DFT results

We ran r2SCAN on the 98 O atoms in amorphous In-Ga-Zn oxide (In:Ga:Zn = 3:1:1) (defect-free, quenched sample 5) (remark: not checked against measurements; a learned potential made the glass) and found that its SD over atoms of the O 1s chemical shift (initial state) is 0.31 eV, its lowest initial-state O 1s BE shift relative to the site average is -0.70 eV and its maximum ΔEB(O 1s) (initial-state, relative to the atoms' mean) is 0.72 eV.